Task: estimate the r²SCAN+rVV10 result for the reaction Si-O + HBr → Si-Br + H-O of one molecule with one Si-O bond in amorphous SiOCN with 11 at.% H (Si40O40N18C10H14 model) (at one 1.61 Å bond picked as typical, with the attacked Si bonded to 2 O, 1 N and 1 C, and the leaving O to 2 Si at an angle of 152° to the bond, at the transition state) (remark: the glass is a bond-switching model; the attacked bond doesn't fully break).
Answer: imaginary wavenumber with the rest of the glass held still 220 cm-1, distance from the attacked Si to the leaving O 1.77 Å, distance from the attacked Si to the molecule's Br 2.80 Å, distance from the molecule's Br to the transferred H 3.11 Å and distance from the leaving O to the transferred H 0.98 Å

Q: What does r²SCAN+rVV10 give for the reaction Si-O + HBr → Si-Br + H-O of one molecule with one Si-O bond in fluorosilicate glass (SiOF) with 7% F (modelled as Si36F8O68) (at one 1.62 Å bond picked as typical, with the attacked Si bonded to 4 O, and the leaving O to 2 Si at an angle of 142° to the bond, at the transition state) (remark: the glass is a bond-switching model; the highest of 2 saddles)?
A: The imaginary wavenumber with the rest of the glass held still is 110 cm-1, the distance from the attacked Si to the leaving O is 1.76 Å, the distance from the attacked Si to the molecule's Br is 2.74 Å, the distance from the molecule's Br to the transferred H is 1.83 Å and the distance from the leaving O to the transferred H is 1.13 Å.

Task: estimate the r²SCAN+rVV10 result for the reaction Si-O + H2 → Si-H + H-O of one molecule with one Si-O bond in a-La2Si2O7 (at one 1.63 Å bond picked as typical, with the attacked Si bonded to 4 O, and the leaving O to 1 Si and 2 La at angles of 103° and 134° to the bond, at the transition state) (remark: a learned potential made the glass; other bonds change too; the highest of 2 saddles).
Answer: imaginary wavenumber with the rest of the glass held still 320 cm-1, distance from the attacked Si to the leaving O 1.72 Å, distance from the attacked Si to the molecule's attacking H 2.12 Å, distance from the molecule's attacking H to the transferred H 1.37 Å and distance from the leaving O to the transferred H 1.02 Å

Task: estimate the r²SCAN+rVV10 result for the reaction Ta-N + NH3 → Ta-NH2 + H-N of one molecule with one Ta-N bond in a-Ta3N5 (at one 2.2 Å bond picked for a low transition state and for a low product, with the attacked Ta bonded to 6 N, and the leaving N to 3 Ta at angles of 94° and 172° to the bond, at the transition state) (remark: a learned potential made the glass; other bonds change too; the attacked bond doesn't fully break).
Answer: imaginary wavenumber with the rest of the glass held still 551 cm-1, distance from the attacked Ta to the leaving N 2.39 Å, distance from the attacked Ta to the molecule's N 2.40 Å, distance from the molecule's N to the transferred H 1.18 Å and distance from the leaving N to the transferred H 1.40 Å

Task: estimate the r²SCAN+rVV10 result for the reaction Si-N + H2S → Si-SH + H-N of one molecule with one Si-N bond in a-Si2N2O (at one 1.87 Å bond picked for a low transition state and for a low product, with the attacked Si bonded to 1 O and 3 N, and the leaving N to 3 Si at angles of 89° and 153° to the bond, at the transition state) (remark: a learned potential made the glass; a higher saddle may lie on the way).
Answer: imaginary wavenumber with the rest of the glass held still 923 cm-1, distance from the attacked Si to the leaving N 2.83 Å, distance from the attacked Si to the molecule's S 2.25 Å, distance from the molecule's S to the transferred H 1.57 Å and distance from the leaving N to the transferred H 1.63 Å

Task: estimate the r²SCAN+rVV10 result for the reaction Si-C + HBr → Si-Br + H-C of one molecule with one Si-C bond in organosilicate glass (SiCOH) with 25% of its bridges as Si-CH2-Si (Si32C16O48H32 model) (at one 1.87 Å bond picked for a low product, with the attacked Si bonded to 2 O and 2 C, and the leaving C to 2 H and 2 Si at angles of 103°, 114° and 116° to the bond, at the transition state) (remark: the glass is a bond-switching model; other bonds change too).
Answer: imaginary wavenumber with the rest of the glass held still 685 cm-1, distance from the attacked Si to the leaving C 2.16 Å, distance from the attacked Si to the molecule's Br 2.39 Å, distance from the molecule's Br to the transferred H 3.57 Å and distance from the leaving C to the transferred H 1.65 Å

Task: estimate the r²SCAN+rVV10 result for the reaction Ge-S + HBr → Ge-Br + H-S of one molecule with one Ge-S bond in a-GeS2 (at one 2.21 Å bond picked for a low transition state, with the attacked Ge bonded to 4 S, and the leaving S to 2 Ge at an angle of 99° to the bond, at the transition state) (remark: a learned potential made the glass; the attacked bond doesn't fully break).
Answer: imaginary wavenumber with the rest of the glass held still 127 cm-1, distance from the attacked Ge to the leaving S 2.33 Å, distance from the attacked Ge to the molecule's Br 3.05 Å, distance from the molecule's Br to the transferred H 2.13 Å and distance from the leaving S to the transferred H 1.41 Å

Task: estimate the r²SCAN+rVV10 result for the reaction Si-O + H2 → Si-H + H-O of one molecule with one Si-O bond in amorphous MgSiO3 (at one 1.68 Å bond picked as typical, with the attacked Si bonded to 4 O, and the leaving O to 2 Si and 1 Mg at angles of 90° and 154° to the bond, at the transition state) (remark: a learned potential made the glass).
Answer: imaginary wavenumber with the rest of the glass held still 542 cm-1, distance from the attacked Si to the leaving O 2.45 Å, distance from the attacked Si to the molecule's attacking H 1.70 Å, distance from the molecule's attacking H to the transferred H 0.85 Å and distance from the leaving O to the transferred H 1.46 Å